First-principles data

| Formula | Symmetry | System | Method | Remark | Result |
|---|---|---|---|---|---|
| monoclinic HfO2 | - | Rh in an interstitial position (Rh_i), charge 0, spin 1/2, about C1 symmetry, nucleus: O with 3 Hf at 2.10 to 2.14 Å and 1 Rh at 2.22 Å, 2.22 Å from the atom with the most spin | HSE06 hybrid DFT | this charge is never the stable one | isotropic ¹⁷O hyperfine coupling a -50.6 MHz; axial ¹⁷O hyperfine coupling b (A∥ = a + 2b) -9.41 MHz; net spin on the atom (in its Voronoi cell) 0.057 electrons; net s spin on the atom (in its PAW sphere) 0.006 electrons; net p spin on the atom (in its PAW sphere) 0.043 electrons |
| monoclinic ZrO2 | P21/c | Sr on Zr's site next to a vacancy of O, charge -1, spin 1/2, on the O site with 3 Zr at a mean 2.09 Å, about C1 symmetry, nucleus: O with 4 Zr at 2.10 to 2.28 Å, 5.54 Å from the atom with the most spin | r2SCAN on HSE06 geometries | in a test radical the isotropic part was over 25% off the all-electron value | isotropic ¹⁷O hyperfine coupling a -8.45 MHz; axial ¹⁷O hyperfine coupling b (A∥ = a + 2b) -1.62 MHz |